Computed values

Within rev-vdW-DF2, the reaction AlI4* → AlI3* + I* on Al-terminated Al3Ta(110) is found to have a Al-I distance in the transition state (breaking bond) of 3.80 Å, a magnitude of the transition state's imaginary frequency (rigid slab) of 11 cm-1, a net Bader charge on the adsorbate in the transition state of -1.52 e and a zero-point correction to the forward barrier of 0.00 eV.